Simulation summary

Task: estimate the PBEsol+U result for NaTaO3 [Pm-3m] (with the lattice vectors of NaUO3) (remark: doubtful).
Answer: hole mass (harmonic mean over directions) 1.947 m_e

Q: What does r2SCAN meta-GGA give for BaPd3Ni2 [P6/mmm]?
A: The lowest optical phonon at the zone centre (negative if imaginary) is 68.44 cm⁻¹.

Q: What does SevenNet-0 (machine-learned potential) give for CaVS3 [Cmc2_1]?
A: The lowest optical phonon at the zone centre (negative if imaginary) is -89.47 cm⁻¹.

Q: What does r2SCAN meta-GGA give for PbSrTi2O6 [P4/mmm]?
A: The lattice constant a is 3.925 Å, the lattice constant c is 7.858 Å, the density is 6.673 g/cm³, the mean distance to the nearest neighbour is 2.121 Å, the shortest distance from O to its first shell of neighbours is 1.952 Å and the longest distance from O to its first shell of neighbours is 1.977 Å.

Q: What does HSE06 hybrid DFT give for C15 LuNi2 (remark: without LO-TO splitting)?
A: The top optical phonon is 282 cm⁻¹.

Task: estimate the DFT (PBEsol) result for MgB2GeO6 [R-3] (at 8 GPa).
Answer: computed band gap 4.61 eV

Q: What does r2SCAN meta-GGA give for AlGaN2 [P-3m1]?
A: The lattice constant a is 2.920 Å, the lattice constant c is 14.33 Å, the density is 5.871 g/cm³ and the mean distance to the nearest neighbour is 2.059 Å.

Q: What does r2SCAN meta-GGA give for MgPt4PdSb [P4/mmm] (-0.75% biaxial strain in the (001) plane)?
A: The strain normal to the (001) plane is 0.956 %.